Computed values

compound & symmetry & system & functional & result \\
\hline
HfZr & P-6m2 & at 3 GPa & DFT (PBEsol) & DOS within ~0.2 eV of E_F 0.891 states/eV per atom; avg. Fermi velocity v_F 3.055 10⁵ m/s \\
Hf3CN2 & Immm & - & SCAN & DOS within ~0.2 eV of E_F 0.242 states/eV per atom \\